r²SCAN run on Hf2TiN(10-10) (P63/mmc), slab: large finished: E_ads(Cl) from r2SCAN = -3.19 eV, r2SCAN-calculated adsorption energy E_ads for OH = -2.85 eV, difference in adsorption energy (Cl minus OH) at the r2SCAN level = -0.34 eV
r²SCAN run on IrZn2Al4(111) (Cmcm), slab: large finished: E_ads(Cl) from r2SCAN = -1.71 eV, r2SCAN-calculated adsorption energy E_ads for OH = -1.81 eV, difference in adsorption energy (Cl minus OH) at the r2SCAN level = 0.10 eV
r²SCAN run on Mg3TaN4 (I4/mmm), (100) surface, slab: large finished: E_ads(Cl) from r2SCAN = -0.58 eV
r²SCAN run on CuBe3 (P63/mmc), (0001) surface, slab: large finished: E_ads(Cl) from r2SCAN = -1.27 eV, r2SCAN-calculated adsorption energy E_ads for OH = -1.57 eV, difference in adsorption energy (Cl minus OH) at the r2SCAN level = 0.30 eV
r²SCAN run on Ti2ZnAl (P4/mmm), slab: large (remark: −2.35 eV on another face) finished: E_ads(Cl) from r2SCAN = -3.18 eV
r²SCAN run on Ti4N5 (I4/m), slab: large (remark: −1.32 eV on another face) finished: E_ads(Cl) from r2SCAN = -0.99 eV
r²SCAN run on TiBeSi (Pnma) (remark: −2.37 eV on another face) finished: E_ads(Cl) from r2SCAN = -1.54 eV
r²SCAN run on CoCu3Be8 (R3m), (0001) surface, slab: large finished: E_ads(Cl) from r2SCAN = -1.75 eV, r2SCAN-calculated adsorption energy E_ads for OH = -1.94 eV, difference in adsorption energy (Cl minus OH) at the r2SCAN level = 0.18 eV
r²SCAN run on Ni2Al5Ge(010) (P21/m), slab: large finished: E_ads(Cl) from r2SCAN = -1.66 eV, r2SCAN-calculated adsorption energy E_ads for OH = -1.19 eV, difference in adsorption energy (Cl minus OH) at the r2SCAN level = -0.47 eV
r²SCAN run on Ag14As(001) (C2/m), slab: large finished: E_ads(Cl) from r2SCAN = -0.59 eV, r2SCAN-calculated adsorption energy E_ads for CH3 = 0.81 eV, difference in adsorption energy (Cl minus CH3) at the r2SCAN level = -1.41 eV
r²SCAN run on TaNb2Ge6 (C222), slab: large (remark: −2.11 eV on another face) finished: E_ads(Cl) from r2SCAN = -1.85 eV
r²SCAN run on CuBe2(111) (Fd-3m), slab: large finished: E_ads(Cl) from r2SCAN = -1.80 eV, r2SCAN-calculated adsorption energy E_ads for OH = -2.21 eV, difference in adsorption energy (Cl minus OH) at the r2SCAN level = 0.40 eV